Computed values

HSE run on CaSnCl4 (calcium tin chloride) (C2/m, No. 12), on the lattice of CaSnBr4 finished: calculated band gap = 3.93 eV
rVV10 run on β-krypton difluoride, at 8 GPa finished: calculated band gap = 2.01 eV